Calculated properties

With r²SCAN, we obtain for In2Sc6O (space group Fm-3m) an E_f of -1.0 eV/atom. With HSE06, we obtain for the (0 1 0) facet of Pt2MgSi2 (space group C2/m) (3.4 Å film) an electron work function of 4.6 eV. With HSE06, we obtain for the (0 1 0) facet of BiIn2Te (space group Cmcm) (8.9 Å film) an electron work function of 4.7 eV. Calculations on GaIn5N6 (space group P2) with r²SCAN yield a cell length a of 4.921 angstrom, a unit cell dimension b of 4.921 angstrom and a c-axis lattice parameter of 7.768 angstrom.